Calculated properties

According to scalar-relativistic ωB97M-V, a free pair of neutral carbon and argon atoms (CM-frame energies, classical scattering off the repulsive wall of the lowest electronic state found) (remark: not checked against measurements) has a diffusion cross-section Q⁽¹⁾ at E = 100 eV of 2.07 Å², a diffusion cross-section Q⁽¹⁾ at E = 300 eV of 1.11 Å², a diffusion cross-section Q⁽¹⁾ at E = 1000 eV of 0.440 Å² and a diffusion cross-section Q⁽¹⁾ at E = 3000 eV of 0.168 Å². At the r²SCAN+rVV10//rev-vdW-DF2 level, the CH3CH2OH + F → CH3CH2O + HF reaction with all species adsorbed on Ru(0001) (remark: the same calculation in rev-vdW-DF2 missed its lab check; a lower minimum lies just before the saddle) shows an ETS − EIS, with the reactants adsorbed separately as the initial state of 0.19 eV. According to r2SCAN, an O atom (bonded to 1 In, 1 Ga and 1 Zn; 2.80 Å from the defect) at an O vacancy holding two H (charge 0; as two H on metals; the missing O was bonded to 3 In and 1 Ga; nearest metals Ga at 1.7 Å, In at 2.1 Å, In at 2.3 Å, In at 2.6 Å and Zn at 3.4 Å) in amorphous InGaZnO4 (remark: not checked against measurements; a learned potential made the glass; with the core hole its sign may differ) has an O 1s binding energy shift in the initial-state approximation, relative to the O mean in the pristine film of -0.22 eV and a change in the atom's initial-state O 1s binding energy on introducing the defect of 0.12 eV. According to HSE06 ΔSCF on r²SCAN+rVV10 geometries, a surface O atom (bonded to Si, and to Si of the adsorbate; 0.4 Å below the adsorbate-free surface's top heavy atom) beside the adsorbed product of the step O-H* + SiHCl3 → O-SiHCl2* + HCl on amorphous SiO2 with 4.1 OH per nm² (coverage 0.69 per nm²) (remark: its lab check passed, but had no case like this; one small patch, and a learned potential made the glass; the surface is metastable, as it has a lower form; the product may have lower forms) has an O 1s core-electron binding energy (CEBE) from the adsorbate-free substrate's vacuum level on a scale anchored to one measured line of 538.49 eV and an EB(O 1s) − EB(substrate O 1s) of 0.32 eV.